Relaxed structures from a DFT study of GaMe3 adsorbed on bare TiC(100)

They can include metastable forms and reference structures, such as a clean host or a free molecule. Learned potentials proposed many of the starting structures, and made any amorphous part.

A slab (C55GaH9Ti52), relaxed in r2SCAN+rVV10 with the first 52 atoms held:
117
Lattice="11.0156 0 0 0 11.0156 0 0 0 28" pbc="T T F"
C 0 0 5
Ti 2.118 0.424 5
C 4.237 0.847 5
Ti 6.355 1.271 5
C 8.473 1.695 5
Ti 10.592 2.118 5
C 1.695 2.542 5
Ti 3.813 2.966 5
C 5.931 3.389 5
Ti 8.05 3.813 5
C 10.168 4.237 5
Ti 1.271 4.66 5
C 3.389 5.084 5
Ti 5.508 5.508 5
C 7.626 5.931 5
Ti 9.745 6.355 5
C 0.847 6.779 5
Ti 2.966 7.203 5
C 5.084 7.626 5
Ti 7.203 8.05 5
C 9.321 8.473 5
Ti 0.424 8.897 5
C 2.542 9.321 5
Ti 4.66 9.745 5
C 6.779 10.168 5
Ti 8.897 10.592 5
Ti 0 0 7.16
C 2.118 0.424 7.16
Ti 4.237 0.847 7.16
C 6.355 1.271 7.16
Ti 8.473 1.695 7.16
C 10.592 2.118 7.16
Ti 1.695 2.542 7.16
C 3.813 2.966 7.16
Ti 5.931 3.389 7.16
C 8.05 3.813 7.16
Ti 10.168 4.237 7.16
C 1.271 4.66 7.16
Ti 3.389 5.084 7.16
C 5.508 5.508 7.16
Ti 7.626 5.931 7.16
C 9.745 6.355 7.16
Ti 0.847 6.779 7.16
C 2.966 7.203 7.16
Ti 5.084 7.626 7.16
C 7.203 8.05 7.16
Ti 9.321 8.473 7.16
C 0.424 8.897 7.16
Ti 2.542 9.321 7.16
C 4.66 9.745 7.16
Ti 6.779 10.168 7.16
C 8.897 10.592 7.16
C 0 0.001 9.319
Ti 2.119 0.424 9.291
C 4.237 0.847 9.317
Ti 6.355 1.27 9.29
C 8.473 1.695 9.316
Ti 10.592 2.117 9.289
C 1.696 2.541 9.316
Ti 3.813 2.965 9.29
C 5.932 3.389 9.319
Ti 8.049 3.819 9.302
C 10.167 4.238 9.328
Ti 1.273 4.66 9.294
C 3.39 5.084 9.315
Ti 5.514 5.51 9.3
C 7.629 5.934 9.334
Ti 9.731 6.364 9.324
C 0.846 6.78 9.328
Ti 2.968 7.204 9.29
C 5.084 7.626 9.32
Ti 7.212 8.044 9.311
C 9.32 8.47 9.334
Ti 0.417 8.895 9.302
C 2.543 9.321 9.317
Ti 4.66 9.745 9.292
C 6.779 10.167 9.32
Ti 8.897 10.586 9.301
Ti 0.007 0.007 11.391
Ti 4.236 0.846 11.396
Ti 8.472 1.694 11.391
Ti 1.7 2.542 11.393
Ti 5.927 3.38 11.391
Ti 10.179 4.216 11.397
Ti 3.393 5.081 11.39
Ti 0.871 6.777 11.397
Ti 5.08 7.631 11.393
Ti 2.541 9.322 11.395
Ti 6.772 10.171 11.393
C 2.119 0.426 11.498
C 6.35 1.271 11.498
C 10.595 2.119 11.501
C 3.812 2.963 11.497
C 8.045 3.797 11.493
C 1.28 4.653 11.479
C 5.487 5.503 11.487
Ti 7.606 5.921 11.478
C 9.75 6.352 11.518
C 2.965 7.203 11.501
C 7.183 8.062 11.511
Ti 9.324 8.496 11.478
C 0.438 8.908 11.495
C 4.657 9.748 11.498
C 8.893 10.613 11.487
H 6.767 5.732 13.567
Ga 9.49 6.525 13.619
H 9.177 9.343 13.565
C 7.702 5.731 14.144
C 9.53 8.48 14.145
H 10.975 4.478 14.307
H 0.935 5.945 14.308
H 7.868 4.704 14.468
C 10.958 5.548 14.535
H 10.54 8.72 14.478
H 7.465 6.348 15.016
H 8.861 8.463 15.011
H 10.793 5.656 15.611

A slab (C55GaH9Ti52), relaxed in r2SCAN+rVV10 with the first 52 atoms held:
117
Lattice="11.0156 0 0 0 11.0156 0 0 0 28" pbc="T T F"
C 0 0 5
Ti 2.118 0.424 5
C 4.237 0.847 5
Ti 6.355 1.271 5
C 8.473 1.695 5
Ti 10.592 2.118 5
C 1.695 2.542 5
Ti 3.813 2.966 5
C 5.931 3.389 5
Ti 8.05 3.813 5
C 10.168 4.237 5
Ti 1.271 4.66 5
C 3.389 5.084 5
Ti 5.508 5.508 5
C 7.626 5.931 5
Ti 9.745 6.355 5
C 0.847 6.779 5
Ti 2.966 7.203 5
C 5.084 7.626 5
Ti 7.203 8.05 5
C 9.321 8.473 5
Ti 0.424 8.897 5
C 2.542 9.321 5
Ti 4.66 9.745 5
C 6.779 10.168 5
Ti 8.897 10.592 5
Ti 0 0 7.16
C 2.118 0.424 7.16
Ti 4.237 0.847 7.16
C 6.355 1.271 7.16
Ti 8.473 1.695 7.16
C 10.592 2.118 7.16
Ti 1.695 2.542 7.16
C 3.813 2.966 7.16
Ti 5.931 3.389 7.16
C 8.05 3.813 7.16
Ti 10.168 4.237 7.16
C 1.271 4.66 7.16
Ti 3.389 5.084 7.16
C 5.508 5.508 7.16
Ti 7.626 5.931 7.16
C 9.745 6.355 7.16
Ti 0.847 6.779 7.16
C 2.966 7.203 7.16
Ti 5.084 7.626 7.16
C 7.203 8.05 7.16
Ti 9.321 8.473 7.16
C 0.424 8.897 7.16
Ti 2.542 9.321 7.16
C 4.66 9.745 7.16
Ti 6.779 10.168 7.16
C 8.897 10.592 7.16
C -0.001 0 9.319
Ti 2.117 0.424 9.29
C 4.236 0.847 9.319
Ti 6.357 1.265 9.3
C 8.473 1.695 9.321
Ti 10.592 2.119 9.292
C 1.694 2.542 9.317
Ti 3.812 2.965 9.29
C 5.931 3.388 9.316
Ti 8.051 3.811 9.292
C 10.168 4.236 9.318
Ti 1.271 4.659 9.291
C 3.388 5.083 9.316
Ti 5.508 5.506 9.294
C 7.627 5.933 9.33
Ti 9.742 6.362 9.303
C 0.848 6.779 9.319
Ti 2.964 7.202 9.288
C 5.086 7.627 9.326
Ti 7.213 8.061 9.323
C 9.318 8.474 9.333
Ti 0.418 8.897 9.3
C 2.542 9.321 9.314
Ti 4.665 9.745 9.301
C 6.781 10.166 9.334
Ti 8.892 10.583 9.311
Ti 0.004 0.007 11.392
Ti 4.228 0.851 11.391
Ti 8.477 1.698 11.394
Ti 1.694 2.543 11.396
Ti 5.928 3.385 11.391
Ti 10.169 4.238 11.396
Ti 3.389 5.079 11.392
Ti 7.622 5.909 11.404
Ti 0.855 6.772 11.39
Ti 5.061 7.617 11.392
Ti 2.541 9.322 11.39
C 2.119 0.429 11.498
C 6.351 1.288 11.49
C 10.595 2.122 11.499
C 3.81 2.966 11.497
C 8.05 3.814 11.503
C 1.273 4.66 11.498
C 5.498 5.499 11.479
C 9.756 6.341 11.498
C 2.967 7.199 11.5
C 7.2 8.045 11.518
Ti 9.345 8.473 11.48
C 0.448 8.902 11.482
C 4.645 9.748 11.49
Ti 6.768 10.186 11.472
C 8.91 10.611 11.51
H 10.225 8.659 13.529
Ga 7.4 8.276 13.622
H 6.573 10.958 13.607
C 9.366 8.315 14.12
H 6.986 5.747 14.173
C 6.545 10.019 14.177
H 5.484 6.645 14.361
H 5.503 9.846 14.446
C 6.564 6.703 14.505
H 9.628 7.325 14.494
H 9.335 9.02 14.957
H 7.111 10.254 15.084
H 6.761 6.789 15.578

A slab (C55GaH9Ti52), relaxed in r2SCAN+rVV10 with the first 52 atoms held:
117
Lattice="11.0156 0 0 0 11.0156 0 0 0 28" pbc="T T F"
C 0 0 5
Ti 2.118 0.424 5
C 4.237 0.847 5
Ti 6.355 1.271 5
C 8.473 1.695 5
Ti 10.592 2.118 5
C 1.695 2.542 5
Ti 3.813 2.966 5
C 5.931 3.389 5
Ti 8.05 3.813 5
C 10.168 4.237 5
Ti 1.271 4.66 5
C 3.389 5.084 5
Ti 5.508 5.508 5
C 7.626 5.931 5
Ti 9.745 6.355 5
C 0.847 6.779 5
Ti 2.966 7.203 5
C 5.084 7.626 5
Ti 7.203 8.05 5
C 9.321 8.473 5
Ti 0.424 8.897 5
C 2.542 9.321 5
Ti 4.66 9.745 5
C 6.779 10.168 5
Ti 8.897 10.592 5
Ti 0 0 7.16
C 2.118 0.424 7.16
Ti 4.237 0.847 7.16
C 6.355 1.271 7.16
Ti 8.473 1.695 7.16
C 10.592 2.118 7.16
Ti 1.695 2.542 7.16
C 3.813 2.966 7.16
Ti 5.931 3.389 7.16
C 8.05 3.813 7.16
Ti 10.168 4.237 7.16
C 1.271 4.66 7.16
Ti 3.389 5.084 7.16
C 5.508 5.508 7.16
Ti 7.626 5.931 7.16
C 9.745 6.355 7.16
Ti 0.847 6.779 7.16
C 2.966 7.203 7.16
Ti 5.084 7.626 7.16
C 7.203 8.05 7.16
Ti 9.321 8.473 7.16
C 0.424 8.897 7.16
Ti 2.542 9.321 7.16
C 4.66 9.745 7.16
Ti 6.779 10.168 7.16
C 8.897 10.592 7.16
Ti 2.112 0.422 9.302
C 4.238 0.847 9.317
Ti 6.354 1.271 9.292
C 8.474 1.694 9.32
Ti 10.592 2.113 9.301
C 1.694 2.543 9.319
Ti 3.814 2.966 9.291
C 5.931 3.389 9.317
Ti 8.05 3.812 9.29
C 10.168 4.237 9.316
Ti 1.271 4.659 9.289
C 3.391 5.083 9.316
Ti 5.508 5.507 9.29
C 7.627 5.931 9.319
Ti 9.744 6.361 9.303
C 0.846 6.78 9.328
Ti 2.967 7.202 9.294
C 5.085 7.626 9.315
Ti 7.209 8.052 9.3
C 9.323 8.476 9.334
Ti 0.411 8.906 9.323
C 2.54 9.322 9.328
Ti 4.663 9.746 9.29
C 6.779 10.168 9.32
Ti 8.906 10.586 9.311
C -0.001 11.013 9.334
Ti 4.236 0.849 11.395
Ti 8.467 1.698 11.393
Ti 1.702 2.55 11.391
Ti 5.931 3.388 11.396
Ti 10.167 4.236 11.392
Ti 3.394 5.084 11.393
Ti 7.622 5.922 11.391
Ti 0.858 6.758 11.397
Ti 5.088 7.623 11.39
Ti 2.566 9.319 11.397
Ti 6.774 10.173 11.393
Ti 0.003 0.023 11.478
C 2.133 0.435 11.495
C 6.352 1.274 11.498
C 10.588 2.139 11.487
C 3.814 2.968 11.498
C 8.045 3.813 11.498
C 1.275 4.662 11.501
C 5.507 5.505 11.497
C 9.74 6.339 11.493
C 2.974 7.195 11.479
C 7.182 8.045 11.487
Ti 9.301 8.463 11.477
C 0.429 8.894 11.518
C 4.659 9.745 11.502
C 8.878 10.604 11.511
H 10.866 0.869 13.567
H 8.465 8.275 13.568
Ga 0.171 9.068 13.619
C 0.213 0.008 14.144
C 9.4 8.276 14.145
H 1.663 7.028 14.311
H 2.634 8.497 14.306
H 1.225 0.251 14.468
H 9.566 7.248 14.47
C 1.642 8.098 14.536
H 9.161 8.893 15.018
H 10.568 11.003 15.017
H 1.48 8.21 15.612

A slab (C55GaH9Ti52), relaxed in r2SCAN+rVV10 with the first 52 atoms held:
117
Lattice="11.0156 0 0 0 11.0156 0 0 0 28" pbc="T T F"
C 0 0 5
Ti 2.118 0.424 5
C 4.237 0.847 5
Ti 6.355 1.271 5
C 8.473 1.695 5
Ti 10.592 2.118 5
C 1.695 2.542 5
Ti 3.813 2.966 5
C 5.931 3.389 5
Ti 8.05 3.813 5
C 10.168 4.237 5
Ti 1.271 4.66 5
C 3.389 5.084 5
Ti 5.508 5.508 5
C 7.626 5.931 5
Ti 9.745 6.355 5
C 0.847 6.779 5
Ti 2.966 7.203 5
C 5.084 7.626 5
Ti 7.203 8.05 5
C 9.321 8.473 5
Ti 0.424 8.897 5
C 2.542 9.321 5
Ti 4.66 9.745 5
C 6.779 10.168 5
Ti 8.897 10.592 5
Ti 0 0 7.16
C 2.118 0.424 7.16
Ti 4.237 0.847 7.16
C 6.355 1.271 7.16
Ti 8.473 1.695 7.16
C 10.592 2.118 7.16
Ti 1.695 2.542 7.16
C 3.813 2.966 7.16
Ti 5.931 3.389 7.16
C 8.05 3.813 7.16
Ti 10.168 4.237 7.16
C 1.271 4.66 7.16
Ti 3.389 5.084 7.16
C 5.508 5.508 7.16
Ti 7.626 5.931 7.16
C 9.745 6.355 7.16
Ti 0.847 6.779 7.16
C 2.966 7.203 7.16
Ti 5.084 7.626 7.16
C 7.203 8.05 7.16
Ti 9.321 8.473 7.16
C 0.424 8.897 7.16
Ti 2.542 9.321 7.16
C 4.66 9.745 7.16
Ti 6.779 10.168 7.16
C 8.897 10.592 7.16
Ti 2.112 0.422 9.3
C 4.236 0.847 9.315
Ti 6.353 1.271 9.294
C 8.475 1.693 9.328
Ti 10.592 2.113 9.302
C 1.694 2.542 9.319
Ti 3.813 2.967 9.29
C 5.93 3.39 9.316
Ti 8.05 3.815 9.289
C 10.168 4.237 9.315
Ti 1.271 4.661 9.29
C 3.389 5.085 9.317
Ti 5.507 5.508 9.291
C 7.626 5.931 9.319
Ti 9.745 6.36 9.301
C 0.847 6.78 9.32
Ti 2.967 7.202 9.292
C 5.083 7.626 9.317
Ti 7.209 8.052 9.302
C 9.322 8.476 9.334
Ti 0.414 8.903 9.311
C 2.542 9.321 9.32
Ti 4.658 9.743 9.29
C 6.781 10.167 9.328
Ti 8.91 10.582 9.323
C 11.013 11.013 9.334
Ti 4.233 0.851 11.391
Ti 8.463 1.716 11.395
Ti 1.699 2.552 11.391
Ti 5.926 3.39 11.392
Ti 10.169 4.238 11.391
Ti 3.39 5.085 11.396
Ti 7.619 5.924 11.391
Ti 0.854 6.776 11.392
Ti 5.085 7.625 11.395
Ti 2.546 9.316 11.393
Ti 6.756 10.171 11.399
Ti 0.019 0.011 11.477
C 2.138 0.428 11.488
C 6.346 1.279 11.479
C 10.596 2.134 11.492
C 3.814 2.968 11.497
C 8.046 3.812 11.501
C 1.276 4.66 11.498
C 5.507 5.505 11.498
C 9.749 6.333 11.486
C 2.969 7.199 11.499
C 7.188 8.039 11.496
Ti 9.318 8.45 11.478
C 0.443 8.885 11.511
C 4.662 9.744 11.502
C 8.891 10.595 11.518
H 0.841 0.208 13.578
H 9.482 7.593 13.554
Ga 9.145 10.412 13.619
C 9.128 8.454 14.137
C 10.919 0.21 14.152
H 7.613 1.405 14.324
H 6.666 10.937 14.288
C 7.649 0.333 14.534
H 10.746 1.241 14.464
H 8.123 8.206 14.479
H 9.806 8.474 14.997
H 0.141 10.621 15.033
H 7.801 0.206 15.61

A slab (C55GaH9Ti52), relaxed in r2SCAN+rVV10 with the first 52 atoms held:
117
Lattice="11.0156 0 0 0 11.0156 0 0 0 28" pbc="T T F"
C 0 0 5
Ti 2.118 0.424 5
C 4.237 0.847 5
Ti 6.355 1.271 5
C 8.473 1.695 5
Ti 10.592 2.118 5
C 1.695 2.542 5
Ti 3.813 2.966 5
C 5.931 3.389 5
Ti 8.05 3.813 5
C 10.168 4.237 5
Ti 1.271 4.66 5
C 3.389 5.084 5
Ti 5.508 5.508 5
C 7.626 5.931 5
Ti 9.745 6.355 5
C 0.847 6.779 5
Ti 2.966 7.203 5
C 5.084 7.626 5
Ti 7.203 8.05 5
C 9.321 8.473 5
Ti 0.424 8.897 5
C 2.542 9.321 5
Ti 4.66 9.745 5
C 6.779 10.168 5
Ti 8.897 10.592 5
Ti 0 0 7.16
C 2.118 0.424 7.16
Ti 4.237 0.847 7.16
C 6.355 1.271 7.16
Ti 8.473 1.695 7.16
C 10.592 2.118 7.16
Ti 1.695 2.542 7.16
C 3.813 2.966 7.16
Ti 5.931 3.389 7.16
C 8.05 3.813 7.16
Ti 10.168 4.237 7.16
C 1.271 4.66 7.16
Ti 3.389 5.084 7.16
C 5.508 5.508 7.16
Ti 7.626 5.931 7.16
C 9.745 6.355 7.16
Ti 0.847 6.779 7.16
C 2.966 7.203 7.16
Ti 5.084 7.626 7.16
C 7.203 8.05 7.16
Ti 9.321 8.473 7.16
C 0.424 8.897 7.16
Ti 2.542 9.321 7.16
C 4.66 9.745 7.16
Ti 6.779 10.168 7.16
C 8.897 10.592 7.16
C 0.001 0 9.325
Ti 2.123 0.423 9.296
C 4.235 0.847 9.32
Ti 6.351 1.272 9.291
C 8.47 1.695 9.317
Ti 10.591 2.12 9.279
C 1.695 2.544 9.316
Ti 3.816 2.965 9.29
C 5.929 3.389 9.317
Ti 8.045 3.808 9.292
C 10.166 4.238 9.322
Ti 1.279 4.651 9.29
C 3.393 5.082 9.315
Ti 5.5 5.504 9.286
C 7.629 5.933 9.333
Ti 9.753 6.346 9.317
C 0.843 6.783 9.34
Ti 2.973 7.208 9.294
C 5.082 7.628 9.322
Ti 7.196 8.05 9.294
C 9.325 8.472 9.348
Ti 0.429 8.901 9.299
C 2.537 9.321 9.335
Ti 4.661 9.747 9.294
C 6.774 10.17 9.32
Ti 8.889 10.599 9.288
Ti 11.004 0.052 11.368
Ti 4.239 0.857 11.395
Ti 8.459 1.698 11.39
Ti 1.702 2.544 11.39
Ti 5.926 3.386 11.396
Ti 10.166 4.188 11.385
Ti 3.394 5.077 11.389
Ti 7.569 5.92 11.38
Ti 0.899 6.74 11.389
Ti 5.084 7.626 11.394
Ti 9.277 8.531 11.391
Ti 2.575 9.333 11.423
Ti 6.765 10.178 11.395
C 2.122 0.442 11.503
C 6.351 1.273 11.501
C 10.587 2.119 11.499
C 3.818 2.963 11.5
C 8.037 3.806 11.501
C 1.295 4.647 11.486
C 5.508 5.506 11.503
C 2.978 7.185 11.499
C 7.197 8.056 11.512
C 4.664 9.747 11.503
C 8.885 10.607 11.495
C 9.744 6.335 11.607
C 0.416 8.906 11.591
C 10.102 6.028 13.061
H 10.154 4.945 13.364
H 0.098 6.405 13.408
Ga 0.612 9.039 13.551
H 9.404 6.463 13.787
H 3.261 9.341 13.789
H 9.091 8.833 14.183
C 2.38 9.172 14.415
C 10.026 9.074 14.695
H 2.553 8.242 14.962
H 2.329 9.996 15.131
H 9.915 10.089 15.085
H 10.149 8.399 15.545

A slab (C55GaH9Ti52), relaxed in r2SCAN+rVV10 with the first 52 atoms held:
117
Lattice="11.0156 0 0 0 11.0156 0 0 0 28" pbc="T T F"
C 0 0 5
Ti 2.118 0.424 5
C 4.237 0.847 5
Ti 6.355 1.271 5
C 8.473 1.695 5
Ti 10.592 2.118 5
C 1.695 2.542 5
Ti 3.813 2.966 5
C 5.931 3.389 5
Ti 8.05 3.813 5
C 10.168 4.237 5
Ti 1.271 4.66 5
C 3.389 5.084 5
Ti 5.508 5.508 5
C 7.626 5.931 5
Ti 9.745 6.355 5
C 0.847 6.779 5
Ti 2.966 7.203 5
C 5.084 7.626 5
Ti 7.203 8.05 5
C 9.321 8.473 5
Ti 0.424 8.897 5
C 2.542 9.321 5
Ti 4.66 9.745 5
C 6.779 10.168 5
Ti 8.897 10.592 5
Ti 0 0 7.16
C 2.118 0.424 7.16
Ti 4.237 0.847 7.16
C 6.355 1.271 7.16
Ti 8.473 1.695 7.16
C 10.592 2.118 7.16
Ti 1.695 2.542 7.16
C 3.813 2.966 7.16
Ti 5.931 3.389 7.16
C 8.05 3.813 7.16
Ti 10.168 4.237 7.16
C 1.271 4.66 7.16
Ti 3.389 5.084 7.16
C 5.508 5.508 7.16
Ti 7.626 5.931 7.16
C 9.745 6.355 7.16
Ti 0.847 6.779 7.16
C 2.966 7.203 7.16
Ti 5.084 7.626 7.16
C 7.203 8.05 7.16
Ti 9.321 8.473 7.16
C 0.424 8.897 7.16
Ti 2.542 9.321 7.16
C 4.66 9.745 7.16
Ti 6.779 10.168 7.16
C 8.897 10.592 7.16
C 0.003 -0.001 9.329
Ti 2.119 0.429 9.293
C 4.238 0.85 9.321
Ti 6.354 1.275 9.294
C 8.471 1.699 9.321
Ti 10.591 2.129 9.285
C 1.696 2.546 9.319
Ti 3.813 2.965 9.293
C 5.932 3.389 9.321
Ti 8.048 3.809 9.292
C 10.168 4.234 9.318
Ti 1.276 4.653 9.286
C 3.388 5.083 9.318
Ti 5.512 5.503 9.296
C 7.623 5.934 9.332
Ti 9.741 6.348 9.3
C 0.85 6.782 9.326
Ti 2.962 7.198 9.289
C 5.09 7.627 9.327
Ti 7.197 8.049 9.291
C 9.32 8.475 9.33
Ti 0.425 8.89 9.306
C 2.536 9.321 9.332
Ti 4.669 9.75 9.292
C 6.778 10.167 9.335
Ti 8.89 10.598 9.298
Ti 11.009 0.063 11.375
Ti 4.235 0.858 11.396
Ti 8.473 1.705 11.396
Ti 1.7 2.547 11.397
Ti 5.928 3.387 11.398
Ti 10.17 4.237 11.39
Ti 3.394 5.077 11.393
Ti 7.633 5.901 11.412
Ti 0.859 6.732 11.392
Ti 5.044 7.613 11.375
Ti 9.325 8.482 11.369
Ti 2.593 9.338 11.38
Ti 6.774 10.202 11.418
C 2.121 0.432 11.505
C 6.354 1.276 11.508
C 10.595 2.123 11.502
C 3.812 2.966 11.501
C 8.047 3.81 11.507
C 1.272 4.658 11.502
C 5.494 5.497 11.497
C 9.748 6.329 11.476
C 2.975 7.201 11.502
C 4.646 9.751 11.498
C 8.906 10.613 11.496
C 7.202 8.051 11.573
C 0.414 8.891 11.598
C 0.151 8.543 13.062
H 0.538 7.553 13.422
H 10.071 8.491 13.365
Ga 7.233 8.066 13.545
H 0.567 9.271 13.772
H 7.734 5.499 13.936
H 6.719 10.643 13.92
C 7.538 6.392 14.539
C 6.883 9.742 14.521
H 6.655 6.184 15.148
H 5.993 9.6 15.139
H 8.392 6.525 15.208
H 7.73 9.947 15.181

A slab (C55GaH9Ti52), relaxed in r2SCAN+rVV10 with the first 52 atoms held:
117
Lattice="11.0156 0 0 0 11.0156 0 0 0 28" pbc="T T F"
C 0 0 5
Ti 2.118 0.424 5
C 4.237 0.847 5
Ti 6.355 1.271 5
C 8.473 1.695 5
Ti 10.592 2.118 5
C 1.695 2.542 5
Ti 3.813 2.966 5
C 5.931 3.389 5
Ti 8.05 3.813 5
C 10.168 4.237 5
Ti 1.271 4.66 5
C 3.389 5.084 5
Ti 5.508 5.508 5
C 7.626 5.931 5
Ti 9.745 6.355 5
C 0.847 6.779 5
Ti 2.966 7.203 5
C 5.084 7.626 5
Ti 7.203 8.05 5
C 9.321 8.473 5
Ti 0.424 8.897 5
C 2.542 9.321 5
Ti 4.66 9.745 5
C 6.779 10.168 5
Ti 8.897 10.592 5
Ti 0 0 7.16
C 2.118 0.424 7.16
Ti 4.237 0.847 7.16
C 6.355 1.271 7.16
Ti 8.473 1.695 7.16
C 10.592 2.118 7.16
Ti 1.695 2.542 7.16
C 3.813 2.966 7.16
Ti 5.931 3.389 7.16
C 8.05 3.813 7.16
Ti 10.168 4.237 7.16
C 1.271 4.66 7.16
Ti 3.389 5.084 7.16
C 5.508 5.508 7.16
Ti 7.626 5.931 7.16
C 9.745 6.355 7.16
Ti 0.847 6.779 7.16
C 2.966 7.203 7.16
Ti 5.084 7.626 7.16
C 7.203 8.05 7.16
Ti 9.321 8.473 7.16
C 0.424 8.897 7.16
Ti 2.542 9.321 7.16
C 4.66 9.745 7.16
Ti 6.779 10.168 7.16
C 8.897 10.592 7.16
Ti 2.117 0.426 9.292
C 4.246 0.848 9.334
Ti 6.359 1.269 9.293
C 8.472 1.694 9.324
Ti 10.598 2.127 9.284
C 1.697 2.542 9.321
Ti 3.816 2.963 9.298
C 5.936 3.381 9.333
Ti 8.05 3.817 9.294
C 10.172 4.237 9.316
Ti 1.275 4.654 9.285
C 3.392 5.082 9.319
Ti 5.506 5.507 9.289
C 7.627 5.932 9.317
Ti 9.744 6.354 9.292
C 0.847 6.783 9.33
Ti 2.967 7.197 9.292
C 5.087 7.618 9.317
Ti 7.199 8.04 9.283
C 9.324 8.476 9.333
Ti 0.412 8.906 9.316
C 2.536 9.32 9.33
Ti 4.666 9.743 9.289
C 6.777 10.17 9.324
Ti 8.89 10.598 9.301
C 0.002 11.013 9.334
Ti 0.002 0.042 11.399
Ti 4.219 0.843 11.4
Ti 8.518 1.726 11.383
Ti 1.702 2.544 11.396
Ti 5.932 3.412 11.401
Ti 10.174 4.248 11.386
Ti 3.394 5.077 11.396
Ti 7.628 5.925 11.392
Ti 0.862 6.726 11.378
Ti 5.079 7.608 11.386
Ti 9.284 8.456 11.398
Ti 2.594 9.323 11.376
Ti 6.772 10.115 11.384
C 2.128 0.429 11.515
C 10.604 2.128 11.499
C 3.81 2.972 11.5
C 8.06 3.833 11.479
C 1.276 4.661 11.502
C 5.509 5.502 11.505
C 9.746 6.348 11.505
C 2.967 7.196 11.502
C 7.198 8.037 11.497
C 4.646 9.725 11.479
C 8.878 10.605 11.532
C 6.346 1.278 11.621
C 0.414 8.902 11.598
C 0.063 9.138 13.075
H 10.079 8.754 13.414
H 0.038 10.209 13.414
Ga 7.021 0.828 13.485
H 0.773 8.663 13.767
H 6.368 9.327 13.835
H 9.105 2.373 13.855
C 8.222 2.071 14.425
C 6.332 10.254 14.416
H 7.681 2.984 14.681
H 5.288 10.415 14.692
H 8.56 1.577 15.338
H 6.932 10.112 15.317

The free adsorbate (C3GaH9), relaxed in r2SCAN+rVV10:
13
C3GaH9
Ga -0.002 -0.003 0.015
C 1.634 -1.08 0.082
H 1.866 -1.305 1.128
H 2.495 -0.557 -0.335
H 1.516 -2.036 -0.43
C -1.757 -0.875 -0.004
H -1.715 -1.909 0.339
H -2.139 -0.885 -1.03
H -2.485 -0.33 0.598
C 0.122 1.952 -0.061
H -0.783 2.445 0.298
H 0.978 2.326 0.503
H 0.269 2.258 -1.101

A slab (C55GaH9Ti52), relaxed in rev-vdW-DF2 with the first 52 atoms held:
117
Lattice="11.0101 0 0 0 11.0101 0 0 0 27.986" pbc="T T F"
C 0 0 4.998
Ti 2.117 0.424 4.998
C 4.235 0.847 4.998
Ti 6.352 1.27 4.998
C 8.469 1.694 4.998
Ti 10.587 2.117 4.998
C 1.694 2.541 4.998
Ti 3.811 2.965 4.998
C 5.928 3.387 4.998
Ti 8.046 3.811 4.998
C 10.163 4.235 4.998
Ti 1.27 4.658 4.998
C 3.387 5.082 4.998
Ti 5.505 5.505 4.998
C 7.622 5.928 4.998
Ti 9.74 6.352 4.998
C 0.847 6.776 4.998
Ti 2.965 7.199 4.998
C 5.082 7.622 4.998
Ti 7.199 8.046 4.998
C 9.316 8.469 4.998
Ti 0.424 8.893 4.998
C 2.541 9.316 4.998
Ti 4.658 9.74 4.998
C 6.776 10.163 4.998
Ti 8.893 10.587 4.998
Ti 0 0 7.156
C 2.117 0.424 7.156
Ti 4.235 0.847 7.156
C 6.352 1.27 7.156
Ti 8.469 1.694 7.156
C 10.587 2.117 7.156
Ti 1.694 2.541 7.156
C 3.811 2.965 7.156
Ti 5.928 3.387 7.156
C 8.046 3.811 7.156
Ti 10.163 4.235 7.156
C 1.27 4.658 7.156
Ti 3.387 5.082 7.156
C 5.505 5.505 7.156
Ti 7.622 5.928 7.156
C 9.74 6.352 7.156
Ti 0.847 6.776 7.156
C 2.965 7.199 7.156
Ti 5.082 7.622 7.156
C 7.199 8.046 7.156
Ti 9.316 8.469 7.156
C 0.424 8.893 7.156
Ti 2.541 9.316 7.156
C 4.658 9.74 7.156
Ti 6.776 10.163 7.156
C 8.893 10.587 7.156
C 0 0 9.312
Ti 2.118 0.423 9.285
C 4.235 0.846 9.311
Ti 6.352 1.269 9.284
C 8.469 1.694 9.309
Ti 10.586 2.116 9.283
C 1.695 2.54 9.309
Ti 3.811 2.963 9.283
C 5.929 3.387 9.311
Ti 8.045 3.816 9.294
C 10.162 4.236 9.319
Ti 1.272 4.658 9.286
C 3.389 5.081 9.308
Ti 5.511 5.507 9.293
C 7.624 5.93 9.327
Ti 9.728 6.36 9.315
C 0.845 6.777 9.32
Ti 2.966 7.2 9.283
C 5.082 7.622 9.313
Ti 7.207 8.04 9.302
C 9.316 8.467 9.327
Ti 0.417 8.891 9.294
C 2.541 9.316 9.311
Ti 4.657 9.74 9.285
C 6.776 10.162 9.312
Ti 8.893 10.581 9.293
Ti 0.006 0.006 11.383
Ti 4.234 0.846 11.388
Ti 8.469 1.693 11.383
Ti 1.698 2.54 11.385
Ti 5.924 3.379 11.383
Ti 10.172 4.216 11.387
Ti 3.391 5.079 11.382
Ti 0.867 6.773 11.388
Ti 5.077 7.626 11.385
Ti 2.54 9.317 11.387
Ti 6.77 10.166 11.385
C 2.118 0.425 11.498
C 6.347 1.27 11.498
C 10.59 2.118 11.501
C 3.811 2.961 11.498
C 8.042 3.796 11.494
C 1.279 4.651 11.48
C 5.484 5.5 11.486
Ti 7.606 5.919 11.464
C 9.747 6.348 11.513
C 2.964 7.199 11.501
C 7.181 8.057 11.512
Ti 9.319 8.489 11.465
C 0.437 8.903 11.497
C 4.655 9.742 11.499
C 8.888 10.607 11.486
H 6.752 5.72 13.559
Ga 9.479 6.528 13.641
H 9.165 9.356 13.556
C 7.681 5.723 14.16
C 9.52 8.499 14.158
H 10.984 4.469 14.311
H 0.955 5.95 14.3
H 7.851 4.688 14.488
C 10.972 5.545 14.545
H 10.537 8.743 14.491
H 7.426 6.346 15.034
H 8.842 8.491 15.028
H 10.817 5.657 15.63
